First-principles data

the asymmetric 42° grain boundary (5 -1 2)/(2 -1 -1) in MnP-type RhSi
functional: DFT-r2SCAN
remark: a lower structure may exist
largest interstitial site radius, center to nearest nucleus: 2.39 Å

RuAl [#221], isotropic in-plane tensile strain, (111) orientation, out-of-plane lattice spacing optimized
functional: DFT-r2SCAN
remark: run without spin, though a magnetic state lies lower at the highest stress; past the first instability in r2SCAN
smallest aluminum–aluminum separation at maximum stress between atoms that were neighbours at zero strain: 3.33 Å
length of the longest original Al–Al bond at the stress maximum: 3.33 Å

surface-hydroxylated (0001) α-Al<sub>2</sub>O<sub>3</sub> (areal density of bridging OH = 15.3 nm⁻²), C atom (bonded to 2 H, C and In; one of 3 alike) of intact adsorbed InEt3, adsorbate coverage of 0.73 per nm²
functional: r2SCAN on r2SCAN+rVV10 geometries
ground-state Bader charge of C: -0.31 e
C Bader charge (core-hole state, incl. hole charge): -1.14 e
extra electrons in the adsorbate's Bader volumes with the core hole relative to the ground state (overestimate of charge transfer): 0.10
CLS_max − CLS_min for C 1s over like atoms (initial state): 0.20 eV

gas-phase reaction Zn(NEt2)2 → Zn(NHEt)(NEt2) + C2H4
functional: transition-state theory on CCSD(T)//PBE0-D3(BJ)
remark: not checked against measurements
log10 of the high-pressure-limit unimolecular rate constant k∞ in s⁻¹ at 200 °C: -15.5
log10 of the high-pressure-limit unimolecular rate constant k∞ in s⁻¹ at 300 °C: -10.3
log10 of the high-pressure-limit unimolecular rate constant k∞ in s⁻¹ at 400 °C: -6.7

amorphous Si3N4 with 4.3 NH2 and 4.3 NH per nm², MoO2Cl2 adsorbed on a full inhibitor layer of 1,2-ethanedithiol (bound by ethanedithiol + NH2* → C2H5S2* + NH3; 3.4 per nm²), less one molecule per cell,, 1.16 nm² cell
functional: transition-state theory on ωB97M-V//r2SCAN+rVV10
remark: not checked against measurements; one patch of a glass that a learned potential made; the reference layer relaxed to a lower form; the slab has a lower form; with estimated vibrations
k<sub>B</sub> T² d ln k<sub>des</sub>/dT for molecular desorption at 400 °C: 0.94 eV
decadic logarithm of the molecular desorption rate constant in s⁻¹ at 250 °C: 9.7
decadic logarithm of the molecular desorption rate constant in s⁻¹ at 400 °C: 11.8
decadic logarithm of the molecular desorption rate constant in s⁻¹ at 550 °C: 13.0

amorphous SiO<sub>2</sub> with 4.1 OH/nm², reaction O-H* + (O)2AlMe* → (O)3Al* + CH4 (later ligand exchange; following O-H* + AlMe3 → O-AlMe2* + CH4 and then O-H* + O-AlMe2* → (O)2AlMe* + CH4; the grafted Al is bonded to two O and one OH of the surface), 1.45 nm² surface cell
functional: ωB97M-V//r2SCAN+rVV10 with a CCSD(T) cluster correction
remark: not checked against measurements; one patch of a glass that a learned potential made
reaction energy ΔE<sub>r</sub> to the isolated products: 0.03 eV

α-PtBi<sub>2</sub>, r²SCAN geometry, a < b < c setting
functional: DFT-HSE06
remark: without dispersion, so weakly bound layers or chains may lie too far apart
ballistic conductance per unit area across the (111) plane: 0.172 ×10¹⁵ S/m²

GaN(10-10) with each topmost Ga capped by one NH<sub>2</sub> and each topmost N by one H, etch step *NH + HCl(g) → Cl (on 1 Ga) + *NH-H (HCl splitting its H-Cl bond), 0.99 nm² surface cell
functional: r2SCAN+rVV10
remark: not checked against measurements
E(product) − E(separated reactants): 0.87 eV